Simulation summary

r2SCAN+rVV10 predicts that triclinic C22H18CdN8O8 (space group P-1, No. 2) has an electron effective mass m_e* at 2° to [110] of 6.2 m_e, an electron effective mass m_e* at 12° to [1−10] of 8.4 m_e and an effective electron mass at 10° to the c direction of 27 m_e.
r2SCAN+rVV10 gives hexagonal La3ZnGaSe7 (lanthanum zinc gallium selenide) (space group P6_3, No. 173) an effective mass of conduction electrons within the a–b plane of 0.78 m_e and a conduction-band effective mass along c of 0.52 m_e.
r2SCAN+rVV10 gives monoclinic Cs2Nb3O5Cl7 (space group C2/c, No. 15) an electron m* (∥ b) of 8.7 m_e and an effective electron mass at 14° to the c direction of 18 m_e.
r2SCAN+rVV10 predicts that triclinic Tc(HF2)F4 (space group P-1, No. 2) has a conduction-band effective mass along c of 12 m_e.
r2SCAN+U gives orthorhombic NaNi4(PO4)3 (space group Pnnm, No. 58) a conduction-band effective mass along c of 7.1 m_e, an electron m* (∥ a) of 9.8 m_e and an electron m* (∥ b) of 35 m_e.
r2SCAN meta-GGA predicts that rhombohedral NaTbS2 (sodium terbium sulfide) (space group R-3m, No. 166) has an effective mass of conduction electrons within the a–b plane of 0.49 m_e and a conduction-band effective mass along c of 0.71 m_e.
r2SCAN+rVV10 predicts that Sr2HoPaBi4 (space group P2/m) has an electron m* (∥ b) of 1.9 m_e, an electron effective mass m_e* at 4° to [101] of 2.4 m_e and an electron effective mass m_e* at 6° to [10−1] of 12 m_e.
r2SCAN+rVV10 predicts that monoclinic CuGaI2Br2 (space group C2, No. 5) has a conduction-band effective mass at 3° from the normal to the (001) plane of 0.48 m_e, an effective mass of electrons at an angle of 3° to the crystallographic a axis of 1.0 m_e and an electron m* (∥ b) of 1.1 m_e.
r2SCAN+rVV10 predicts that Tl4AlF7 (space group C2/m) has an electron m* (∥ b) of 0.34 m_e, an electron effective mass m_e* at 3° to [10−1] of 1.6 m_e and an electron effective mass m_e* at 13° to [101] of 5.3 m_e.
r2SCAN meta-GGA predicts that rhombohedral RbLuO2 (rubidium lutetium oxide) (space group R-3m, No. 166) has an effective mass of conduction electrons within the a–b plane of 0.52 m_e and a conduction-band effective mass along c of 0.66 m_e.
r2SCAN+U predicts that trigonal LiCrSnF6 (lithium chromium tin fluoride) (space group P312, No. 149) has an effective mass of conduction electrons within the a–b plane of 2.2 m_e and a conduction-band effective mass along c of 1.5 m_e.
r2SCAN+U+rVV10 gives tetragonal Fr2NiBr5 (francium nickel bromide) (space group I4mm, No. 107) an effective mass of conduction electrons within the a–b plane of 1.8 m_e and a conduction-band effective mass along c of 34 m_e.
r2SCAN meta-GGA gives tetragonal Ba4YCuW2O12 (space group P4/mmm, No. 123) an effective mass of conduction electrons within the a–b plane of 0.48 m_e.
r2SCAN+rVV10 predicts that Sr3Ge2As4 (space group C2/c) has an electron m* (∥ b) of 0.32 m_e, a m_e* along [10−1] of 0.49 m_e and an electron effective mass m_e* at 16° to [101] of 1.7 m_e.
r2SCAN meta-GGA gives CoP2 (space group P21/c) an electron effective mass at 32° from the normal to the bc plane of 0.58 m_e, an effective electron mass at 32° to the c direction of 1.8 m_e and an electron m* (∥ b) of 3.0 m_e.
r2SCAN+rVV10 gives Ag2MnSnTe4 (space group I-42m) an effective mass of conduction electrons within the a–b plane of 0.15 m_e and a conduction-band effective mass along c of 0.19 m_e.
r2SCAN meta-GGA predicts that RbMn5S8 (space group P1) has an electron effective mass m_e* at 5° to [011] of 0.57 m_e, an effective mass of electrons at an angle of 28° to the crystallographic a axis of 2.3 m_e and an electron effective mass m_e* at 15° to [1−11] of 4.1 m_e.
r2SCAN+rVV10 gives CsNaSiS3 (space group P-1) an electron effective mass m_e* at 26° to [10−1] of 1.1 m_e, an electron effective mass m_e* at 4° to [111] of 2.8 m_e and an electron effective mass m_e* at 17° to [01−1] of 4.7 m_e.
r2SCAN+rVV10 gives C17H16N2O3 (space group P-1) a conduction-band effective mass at 3° to the b direction of 5.7 m_e and an electron effective mass at 10° from the normal to the bc plane of 42 m_e.
r2SCAN meta-GGA gives orthorhombic BaPbP2O7 (space group Pnma, No. 62) an electron m* (∥ b) of 1.4 m_e, an electron m* (∥ a) of 1.5 m_e and a conduction-band effective mass along c of 26 m_e.
r2SCAN meta-GGA predicts that NaTa(AsO4)2 (space group C2/m) has an electron m* (∥ b) of 0.55 m_e and an electron m* (∥ a) of 0.90 m_e.
r2SCAN+U predicts that tetragonal Na2CaFeO4 (sodium calcium iron oxide) (space group I-4, No. 82) has an effective mass of conduction electrons within the a–b plane of 4.4 m_e and a conduction-band effective mass along c of 6.7 m_e.
r2SCAN+rVV10 gives rhombohedral HgCdBr2 (mercury cadmium bromide) (space group R-3m, No. 166) an effective mass of conduction electrons within the a–b plane of 0.31 m_e and a conduction-band effective mass along c of 0.22 m_e.
r2SCAN+U gives melilite-type Ba2FeGe2O7 an effective mass of conduction electrons within the a–b plane of 0.45 m_e and a conduction-band effective mass along c of 0.47 m_e.